DFT results

β-Si3N4(0001) with 6.0 OH and 6.0 NH per nm², surface N atom (bonded to 2 H and 2 Si; donating 2 H bonds to O; 1.3 Å below the adsorbate-free surface's top heavy atom) beside intact adsorbed HfCl4, coverage 0.67 per nm² / PBEsol ΔSCF on r²SCAN+rVV10 geometries (remark: its lab check passed, but had no case like this; the surface is metastable, as it has a lower form; a bond of the surface opens) / N 1s core-electron binding energy (CEBE) from the adsorbate-free substrate's vacuum level on a scale anchored to one measured line: 405.73 eV / N 1s binding energy shift relative to the substrate peak: 2.81 eV
α-cristobalite SiO2(101) surface with 4.9 single silanol groups per nm², N atom (in Cl3H3MoN2; bonded to H, N and Mo) of the adsorbed product of the step O-MoCl4* + N2H4 → O-MoCl3(NHNH2)* + HCl (earlier: MoCl5 binds at O-H and loses Cl as HCl), surface coverage 0.61 nm⁻² / HSE06 ΔSCF on r²SCAN+rVV10 geometries (remark: its lab check passed, but had no case like this; the product may have lower forms) / N 1s core-electron binding energy (CEBE) from the adsorbate-free substrate's vacuum level on a scale anchored to one measured line: 406.05 eV